DFT results

V2Zr2Se7Te (Pm); HSE06+D3(BJ); net spin moment 0.24 Bohr magnetons per atom
FeIr2Zn (P4/mmm), +1% biaxial strain in the (001) plane; WC; net spin moment 0.00 Bohr magnetons per atom
Nb2RuIrO8 (No. 44); TPSS; net spin moment 0.08 Bohr magnetons per atom
Rh3Ga (Fm-3m); r²SCAN+SOC; net spin moment 0.53 Bohr magnetons per atom
Cs2MnF5 (P4/mmm); DFT-LDA (remark: not the ground state); net spin moment 0.50 Bohr magnetons per atom
Ir3Fe3Pd (No. 63), 9 GPa; SCAN; net spin moment 0.00 Bohr magnetons per atom
UNI (P4/nmm); rev-vdW-DF2; net spin moment 0.67 Bohr magnetons per atom
CuMn2IO6 (No. 146); r²SCAN; net spin moment 0.80 Bohr magnetons per atom
Cs2KTiF6 (No. 225), -2.25% (111) biaxial strain, out-of-plane dimension fixed; GGA-PBEsol; net spin moment 0.10 Bohr magnetons per atom
Sr2Fe2OSe2F2 (I4/mmm), spins alternating (101) planes; r²SCAN; net spin moment 0.00 Bohr magnetons per atom
Os4IrCoSi2 (No. 115), keeping the Mo4IrCoSi2 lattice; HSE; net spin moment 0.56 Bohr magnetons per atom
C12H20CoN2O12 (No. 12), 2 GPa; vdW-DF-C09; net spin moment 0.06 Bohr magnetons per atom
MnPt3Ni4 (No. 123), -0.5% equibiaxial strain in (001); GGA-PBEsol (remark: not the ground state); net spin moment 0.83 Bohr magnetons per atom
Na3MoO4 (No. 121), keeping the Na3CrO4 lattice; TASK; net spin moment 0.12 Bohr magnetons per atom
LaCo (No. 194), +1% equibiaxial strain in (0001); DFT-LDA (remark: doubtful); net spin moment 0.24 Bohr magnetons per atom
Fe2B (diiron boride) (No. 140); rSCAN; net spin moment 1.56 Bohr magnetons per atom; vs measured: saturation moment per atom 1.27 μB (extrapolated to 0 K)
Fe2PtPd4Ni5 (Pm); SCAN; net spin moment 0.99 Bohr magnetons per atom
Hf2Ti2Cr3N7 (No. 160), 12 GPa; r²SCAN; net spin moment 0.43 Bohr magnetons per atom
Na2MnSnO4 (No. 10), ↑↓↑↓ spin stacking of (001) planes; HSE; net spin moment 0.00 Bohr magnetons per atom
B20 chromium monogermanide; v2-sregTM; net spin moment 0.54 Bohr magnetons per atom
Sr3NiNb2O9 (P-3m1); r²SCAN-L; net spin moment 0.13 Bohr magnetons per atom
LiNi3C (No. 221); MS-PBEl; net spin moment 0.17 Bohr magnetons per atom
VPd3 (No. 194); rVV10; net spin moment 0.28 Bohr magnetons per atom
MnNi4 (No. 87); r²SCAN; net spin moment 1.29 Bohr magnetons per atom; vs measured: Ni0.8Mn0.2 (alloy): saturation moment per atom 0.43 μB (96 K, at elevated temperature, not extrapolated to 0 K, magnetization)